First-principles data

r2SCAN+rVV10 gives OsHg2Cl8 [C2/m, No. 12] an energy separation to the next valence band of the same spin of 0.06 eV.
r2SCAN+U+rVV10 gives InMnTlBr6 [P-31c, No. 163] an energy separation to the next valence band of the same spin of 0.10 eV.
r2SCAN+U predicts that Ni(BF4)F [C2/c] has an energy separation to the next valence band of the same spin of 0.01 eV.
r2SCAN+U gives elpasolite-type N2H8NaFeF6 an energy separation to the next valence band of the same spin of 0.00 eV.
r2SCAN meta-GGA predicts that TiMnS3 [R-3, No. 148] has an energy separation to the next valence band of the same spin of 0.00 eV.
r2SCAN meta-GGA gives Rh2AlNa2O6 [C2/m, No. 12] an energy separation to the next valence band of the same spin of 0.00 eV.
r2SCAN+rVV10 gives IrNaH2Cl8 [C2/m, No. 12] an energy separation to the next valence band of the same spin of 0.25 eV.
r2SCAN meta-GGA predicts that Dy3BeCrS7 [P63] has an energy separation to the next valence band of the same spin of 0.00 eV.
r2SCAN meta-GGA predicts that Cm5Ru2O12 [C2/m] has an energy separation to the next valence band of the same spin of 0.17 eV.
r2SCAN+rVV10 gives PuCsCl4 [P21/c, No. 14] an energy separation to the next valence band of the same spin of 0.00 eV and a magnitude of the VBM offset between spin channels of 2.23 eV.
r2SCAN meta-GGA predicts that AmLaRa2O6 [I4/m, No. 87] has an energy separation to the next valence band of the same spin of 0.01 eV.
r2SCAN+U+rVV10 gives In2MnI8 [C2/m, No. 12] an energy separation to the next valence band of the same spin of 0.00 eV.